Simulation summary

TiMoN2 in No. 156, neutral V_N center (site 1 of 4), 32-atom supercell by DFT (PBEsol) => density of electronic states g(E) within roughly 0.4 eV on either side of the Fermi level 0.487 states/eV per atom
δ′-Ti2N in No. 141, (0 0 1)-oriented surface, 4.4 Å thin film by DFT (PBEsol) => computed band gap 0.00 eV
Sn2GeSiO8 in No. 65, In_Ge center, 1 of 4 replaced by DFT (PBEsol) => ΔE_sub 1.77 eV
PdPb2 in No. 140 by DFT (PBEsol) => density of electronic states g(E) within roughly 0.2 eV on either side of the Fermi level 0.484 states/eV per atom
NaBaP in No. 189, (10-10)-oriented surface, 13.6 Å thin film by PW91 => ionisation energy 1.72 eV
Zr3HfO8 in Pmm2, neutral O vacancy (site 3 of 6), 24-atom cell by r2SCAN meta-GGA => maximum atomic displacement in the host lattice 0.091 Å
BiSb3S3Te3 in No. 8, nanosheet, 1 monolayer by DFT-LDA (remark: doubtful) => electron affinity 4.35 eV
HfSn2S5Se in No. 8, nanosheet, 1 monolayer by HSE06@PBE => electron affinity 5.26 eV
SnWO4 in No. 109 by r2SCAN meta-GGA => formation energy from the elements -1.80 eV/atom; vs observed: SnWO4 (phase not stated): formation enthalpy = -1163 kJ/mol (298 K)
Ca2F3Cl in R3m, (11-20) surface, 3.9 Å film by DFT (PBE) => mean distance to the closest neighbouring atom 2.276 Å, film thickness t from the outermost nuclear positions 2.358 Å, minimum atomic pair distance r_min 2.152 Å
Al2NP in No. 156 by DFT-LDA => computed highest occupied to lowest unoccupied eigenvalue gap 0.000 eV
fluorite-type CoSi2 in Fm-3m, (110) surface, 5.6 Å film by MACE-MPA-0 (machine-learned potential) => surface formation energy 1.58 J m⁻²
Cd2HgCl6, nanosheet by HSE06@PBE => computed maximum gap around the Fermi energy 4.146 eV, computed highest occupied to lowest unoccupied eigenvalue gap 4.146 eV
SnSi5Ge3C3 in Cm by PBE+rVV10L => computed band gap 0.00 eV
Ag2As2S3TeSe2 in No. 8 by DFT (PBE) => formation energy from the elements 0.01 eV/atom
Mo4S3Se2Te3 in No. 8, I_Te center (site 3 of 3), 1 of 6 replaced by PET-MAD-S 1.6+D3(BJ) (machine-learned potential) => ΔE_sub 0.47 eV
BeZnO2 in Pmn21 by DFT (PBEsol) => Voigt–Reuss–Hill shear modulus 77.62 GPa, E_Hill 201.7 GPa
beta-quartz BeF2, Cu_Be center, 1 of 9 replaced by r2SCAN meta-GGA => computed maximum gap around the Fermi energy 4.378 eV, computed highest occupied to lowest unoccupied eigenvalue gap 2.386 eV
Mo3ReS6Se2 in Cm, neutral Mo interstitial, 24-atom cell, from the pure elements by PBE+D3(BJ) (remark: doubtful: the cells may differ in a second way, such as a distortion that only some of them made, so their differences needn't come from the stated change) => ΔE_f 1.23 eV
ordered Si0.875Ge0.125 in No. 8 by DFT (PBE) => mean nearest-neighbour (NN) distance of germanium for a coordination number of 4 2.412 Å, mean nearest-neighbour (NN) distance of silicon for a coordination number of 4 2.381 Å
PbGe7 in P3m1, neutral Ge vacancy (site 3 of 7), 32-atom cell by DFT (PBEsol) => average outward displacement of the defect's nearest neighbors -0.432 Å, maximum atomic displacement in the host lattice 0.454 Å
Y3Fe2 in No. 176 by DFT (PBE) => density of electronic states g(E) within roughly 0.4 eV on either side of the Fermi level 1.142 states/eV per atom, spin polarization near E_F -28.03 %, maximum site-projected spin moment 1.059 μB
In3P2Sb in No. 119, neutral V_Sb center, 30-atom supercell by DFT (PBEsol) => computed highest occupied to lowest unoccupied eigenvalue gap 0.000 eV
In2SeS in P-3m1 by HSE06@PBE => computed smallest direct gap 1.190 eV